{"compound": "a-InGaZnO4 model prepared by cooling at 270 K/ps", "system": "H atom (of a hydroxyl; nearest O at 0.973 and 2.20 Å; its O has In at 2.12 Å (which has 5 O), Zn at 2.17 Å (5 O), In at 2.37 Å (6 O)) at interstitial H (charge +1; as a hydroxyl; nearest metals Ga at 2.6 Å, Zn at 2.7 Å, In at 2.7 Å, In at 3.0 Å and In at 3.0 Å)", "method": "r²SCAN", "remark": "such values missed their lab check, which had only other elements; a learned potential made the glass; includes a lasting rearrangement of the glass", "quadrupole coupling C_Q of ²H [MHz]": 0.273, "field-gradient asymmetry η": 0.02}